Calculated properties

* Al2Ga4P3As3 (Cm): rSCAN (remark: doubtful: it includes the strain energy of another functional's geometry) mixing enthalpy with respect to P3m1 Ga2PAs and P3m1 Al2PAs 2.454 meV/atom